Computed values

Formula	Symmetry	System	Theory	Remark	Result	measured
Si	Pbam, #55	-	TPSSh	-	theoretical Eg 1.50 eV	Si (crystalline, Fd-3m): band gap 1.1 eV
Ir-Pt compound Ir5Pt	Cmmm, #65	+1% equibiaxial strain in (001)	PET-MAD-S 1.6 (machine-learned potential)	-	V/N 14.6 Å³/atom	-
Li-Sr-Pb-Bi compound Li2SrPbBi2	P-3m1, #164	-	hybrid DFT (HSE06)	-	heat of formation -0.64 eV per atom	-
Y2Sc2Ge2N	I4/mmm	-	PET-OMat-S (machine-learned potential)	-	heat of formation -1.21 eV per atom	-
SrNi2In2	I4/mmm	-	BLYP	-	V/N 22.3 Å³/atom	-
Ba2ScBiO6 (barium scandium bismuth oxide)	R-3, #148	-	optPBE-vdW	without LO-TO splitting	highest-frequency Γ mode without LO–TO splitting 665 cm^-1	-
Mg-Cu compound MgCu5	P-62m, #189	-	SevenNet-l3i5 (machine-learned potential)	-	V/N 12.8 Å³/atom	-
Sr-Ag compound SrAg5	F-43m, #216	under 1.5 GPa pressure	hybrid DFT (HSE06)	without LO-TO splitting	highest-frequency Γ mode without LO–TO splitting 212 cm^-1	-